DFT results

Within r²SCAN+rVV10, Mo₄TiSSe₉ (P3m1) (remark: without LO-TO splitting) is found to have a top optical phonon of 402 cm⁻¹.

MgAg2Sn (P4/mmm) was studied in HISS (remark: without LO-TO splitting), where its top optical phonon equals 222 cm⁻¹.

V₄AlGa (Cmmm) was studied in PET-OMat-S (machine-learned potential) (remark: without LO-TO splitting), where its top optical phonon equals 351 cm⁻¹.

Within PET-OMat-S (machine-learned potential), Rh₇Cd (Fm3̄m) (remark: without LO-TO splitting) is found to have a top optical phonon of 246 cm⁻¹.

Within MACE-MPA-0 (machine-learned potential), InBi₂Se₄ (Pbam) (remark: doubtful: it relaxed to a cell whose proportions differ from the given one's by over 8%; without LO-TO splitting) is found to have a top optical phonon of 163 cm⁻¹.

Fe₇Cu (Fm3̄m) was studied in EAM (force field) (remark: without LO-TO splitting), where its top optical phonon equals 267 cm⁻¹.

Within PET-OMat-S (machine-learned potential), Ba₂InP₂ (Cmc2₁) (remark: without LO-TO splitting) is found to have a top optical phonon of 241 cm⁻¹.

Na₂PbGe₂Te₄ (C2/m) was studied in SevenNet-0 (machine-learned potential) (remark: without LO-TO splitting), where its top optical phonon equals 146 cm⁻¹.